r²SCAN+rVV10 gives C14H12ClN3OS (P-1) an average volume of carbon atoms by Bader partitioning of 9.6 Å^3, an average volume of hydrogen atoms by Bader partitioning of 5.5 Å^3, an average volume of oxygen atoms by Bader partitioning of 17.3 Å^3, an average volume of nitrogen atoms by Bader partitioning of 14.2 Å^3, an average volume of sulfur atoms by Bader partitioning of 29.5 Å^3 and an average volume of chlorine atoms by Bader partitioning of 31.0 Å^3.
r²SCAN+rVV10 predicts that HTeO₃ (Pna2₁) has a ΔE_f of -1.09 eV per atom.
DFT (r2SCAN) gives WMnAl (I4mm) a stiffness coefficient c11 of 336 GPa, a stiffness coefficient c12 of 72.3 GPa, a stiffness coefficient c13 of 128 GPa, a stiffness coefficient c33 of 278 GPa, a stiffness coefficient c44 of 133 GPa and a stiffness coefficient c66 of 151 GPa.
DFT (r2SCAN) predicts that Ba3RuN3 (Cmcm) has a Ba-5d N(E_F) per eV per Ba atom of 0.16, a Ru-4d N(E_F) per eV per Ru atom of 0.34 and a N-2p N(E_F) per eV per N atom of 0.14.
r²SCAN+rVV10 gives KSbCl4 (C2/c) an E(VB) − E(VB−1) of 0.24 eV.
r²SCAN+rVV10 shifted to the HSE06 gap predicts that CsScPuBr₆ (C2) has a calculated blueshift of the absorption onset from the bandgap of 0.05 eV, a lowest photon energy with direct absorption coefficient α_dir ≥ 10 μm⁻¹ of 0.90 eV, a direct absorption coefficient at 589 nm of 1.1 per μm and an ideal solar cell efficiency η (thickness L = 0.5 μm, direct absorption) of 20.3 %.
DFT (r2SCAN) predicts that LiPdF6 (R-3) has an EFG tensor eigenvalue V_zz for Li of -0.02 ×10²¹ V/m², an EFG tensor eigenvalue V_zz for F of 21.6 ×10²¹ V/m² and a (V_xx − V_yy)/V_zz at the F site of 0.13.
DFT (r2SCAN) gives La8RhGa2 (C2/m) an electronic DOS at the Fermi energy of 0.85 per eV per atom.
r²SCAN+rVV10 gives Rb₂Sn₂SbAs (P3m1) a rubidium 4p occupation number per atom of 6.0, a mean energy of the filled rubidium 4p states measured from the valence band edge of -12.33 eV, a tin 5s occupation number per atom of 1.6, a mean energy of the filled tin 5s states measured from the valence band edge of -6.74 eV, a tin 5p occupation number per atom of 2.5 and a mean energy of the filled tin 5p states measured from the valence band edge of -2.55 eV.
DFT (r2SCAN) gives Sr2Rh3Ge5 (Ibam) an imaginary part of the dielectric constant due to interband transitions at 3 eV of 9.9 and an imaginary part of the dielectric constant due to interband transitions at 5 eV of 8.4.
DFT (r2SCAN) predicts that rhombohedral nickel carbide has an imaginary part of the dielectric constant due to interband transitions at 3 eV of 14 and an imaginary part of the dielectric constant due to interband transitions at 5 eV of 8.0.
r²SCAN+U predicts that ZnMnGeO₄ (Pnma) has a band-gap shift per unit pressure of -22.1 meV/GPa, a calculated hydrostatic deformation potential of the gap (dE_g/dlnV) of 2.78 eV, a calculated derivative of the smallest direct gap with respect to ln V of 1.81 eV, a logarithmic volume derivative of the magnetic moment of 0.07 and a bulk modulus −V(∂P/∂V) of 126 GPa.
DFT (r2SCAN) gives K₂Ca₂OsO₆ (C2/m) a ΔE_f of -2.12 eV per atom.
hybrid DFT (HSE06) gives K₃ThU₂O₉ (P3m1) a size of the largest magnetic moment inside any uranium atomic sphere of 0.87 μB.
DFT (r2SCAN) gives Y₄Si₇ (Pmm2) a bandwidth of hyperbolic dispersion of 0.00 eV and a mean interband ε″ (800–2500 nm) of 42.
DFT (r2SCAN) predicts that CaPd₂Sb (R-3m) has a free-carrier plasma frequency of 5.17 eV, a Fermi velocity v_F (rms) of 7.11 ×10⁵ m/s, a ρλ of 14.3 ×10⁻¹⁶ Ω m², a ħω_p,min of 2.73 eV, a maximum plasma energy ħω_p of 6.02 eV and a ρλ along the most favorable axis of 11.2 ×10⁻¹⁶ Ω m².
DFT (r2SCAN) gives Y₃MgAgAu₂Cd₂ (Amm2) a Re(ε) at 633 nm of -5.0 and an optical dielectric constant (imaginary part, 633 nm) of 20.
DFT (r2SCAN) gives PdCr₆S₈ (R-3) an in-plane (ab) hole effective mass of 1.5 m0 and a m*_h,∥c of 0.61 m0.
r²SCAN+rVV10 predicts that KLaHgSe₃ (Cmcm) has an abs(C_Q) for La of 27.1 MHz and a highest pure quadrupole resonance frequency of lanthanum of 5.68 MHz.
DFT (r2SCAN) gives Zr₂Cu (I4/mcm) an abs(C_Q) for Cu of 7.88 MHz and a highest pure quadrupole resonance frequency of copper of 3.94 MHz.
r²SCAN+rVV10 predicts that NiPS₄ (P-1) has a Pugh's ductility index (B/G) of 1.77, a longitudinal elastic wave velocity (v_l) of 3.45 km s⁻¹, a v_t of 1.96 km s⁻¹, an average sound velocity of 2.18 km s⁻¹, a Debye characteristic temperature of 224 K and a minimal lattice thermal conductivity (k_min) of 0.49 W/m-K.
hybrid DFT (HSE06) predicts that Rb₃PbCe₂S₆ (C2/m) has a size of the largest magnetic moment inside any cerium atomic sphere of 0.65 μB.
DFT (r2SCAN) predicts that Sr₃InAlO₆ (R-3c) has an indium 5s occupation number per atom of 0.6, a mean energy of the filled indium 5s states measured from the valence band edge of -4.62 eV, an indium 5p occupation number per atom of 0.8, a mean energy of the filled indium 5p states measured from the valence band edge of -2.51 eV, an aluminum 3p occupation number per atom of 0.6 and a mean energy of the filled aluminum 3p states measured from the valence band edge of -2.79 eV.
DFT (r2SCAN) predicts that the 119Sn Mössbauer spectrum of FePt₆Sn (P4/mmm) has a Sn isomer shift δ (vs. CaSnO₃ or SnO₂) of 1.42 mm/s, a tin quadrupole splitting Δ of -0.20 mm/s, an EFG tensor eigenvalue V_zz for Sn of 2.43 ×10²¹ V/m² and a (V_xx − V_yy)/V_zz at the Sn site of 0.09.
DFT (r2SCAN) predicts that Mg₂Rh₄Pt₂B (I4/mmm) has an unscreened Drude plasma energy of 5.08 eV, a minimum unscreened ħω_p over polarizations of 5.03 eV, a lowest plasmon energy of 16.58 eV, a −Re(ε)/Im(ε) at a wavelength of 633 nm of 0.52, an opaque-surface solar absorptance α_sol of 30 % and a T_vis of a 10 nm film of 24 %.
DFT (r2SCAN) gives Y₂PdGe₃ (P6/mmm) a ρλ along the worst axis of 24.8 ×10⁻¹⁶ Ω m².
DFT (r2SCAN) predicts that ScMnFeC₂ (I-4m2) has a free-carrier plasma frequency of 4.17 eV, a Fermi velocity v_F (rms) of 4.58 ×10⁵ m/s, a ρλ of 13.6 ×10⁻¹⁶ Ω m², a ħω_p,min of 3.87 eV, a maximum plasma energy ħω_p of 4.72 eV and a ρλ along the most favorable axis of 10.7 ×10⁻¹⁶ Ω m².
DFT (r2SCAN) gives SrPdP (I4₁md) a mean interband ε″ (800–2500 nm) of 9.7.
r²SCAN+rVV10 predicts that C₇H₁₃NO₂ (P-1) has an energy above the hull (EAH) of 72 meV atom⁻¹, a cohesive energy of 4.48 eV per atom and a calculated density of 1.39 g cm⁻³.
r²SCAN+rVV10 predicts that C₁₀H₁₈MnN₂O₈ (P2₁/c) has a hole effective mass along the b axis of 6.7 m0.
DFT (r2SCAN) gives CaAl₂GeO₆ (R-3) an aluminum 3p occupation number per atom of 0.6, a mean energy of the filled aluminum 3p states measured from the valence band edge of -3.13 eV, a germanium 4s occupation number per atom of 0.6, a mean energy of the filled germanium 4s states measured from the valence band edge of -6.83 eV, a germanium 4p occupation number per atom of 1.0 and a mean energy of the filled germanium 4p states measured from the valence band edge of -3.90 eV.
r²SCAN+rVV10 gives Na₂(HPO₃F)₂·5H₂O (C2/c) a calculated derivative of the smallest direct gap with respect to ln V of -2.76 eV and a bulk modulus −V(∂P/∂V) of 21.2 GPa.